DFT results

atomic N adsorbed on amorphous SiO2 with 2.1 OSiMe3 and 2.1 OH per nm², coverage 0.69 per nm²
functional: RPBE-D3//r2SCAN+rVV10
remark: not checked against measurements; distant slab atoms move, so it may depend on the cell's size; one small patch, and a learned potential made the glass; the surface is metastable, as it has a lower form; at best metastable, as a reacted form is lower in r2SCAN+rVV10; a bond of the surface opens
ΔE_ads (negative means binding): -1.42 eV
adsorption energy relative to ½ N2: 3.64 eV

LiRh3 [Imm2], r2SCAN structure, axes a < c < b
functional: hybrid DFT (HSE06)
Sharvin conductance per unit area through the (001) plane: 1.06 ×10¹⁵ S/m²
Sharvin conductance per unit area through the (100) plane: 1.39 ×10¹⁵ S/m²
Sharvin conductance per unit area through the (010) plane: 0.694 ×10¹⁵ S/m²
Sharvin conductance per unit area through the (110) plane: 1.37 ×10¹⁵ S/m²
Sharvin conductance per unit area through the (101) plane: 1.31 ×10¹⁵ S/m²
Sharvin conductance per unit area through the (011) plane: 1.03 ×10¹⁵ S/m²